Calculated properties

1. Y3SiC [Pm-3m]: SevenNet-l3i5 (machine-learned potential) softest optical mode frequency at q = 0 (negative if unstable) 91.94 cm⁻¹
2. PtNi2Al3 [P4/mmm]: GGA-PBEsol softest optical mode frequency at q = 0 (negative if unstable) 92.40 cm⁻¹
3. Y2Ge2O7 [C2/m], +2% biaxial strain in the (001) plane, other dimensions held: HSE (remark: doubtful: two programs disagree under PBEsol) softest optical mode frequency at q = 0 (negative if unstable) 71.68 cm⁻¹
4. BaCaZn2Sn2 [P-3m1]: GGA-PBEsol (remark: doubtful: it relaxed to a cell whose proportions differ from the given one's by over 8%) softest optical mode frequency at q = 0 (negative if unstable) 21.53 cm⁻¹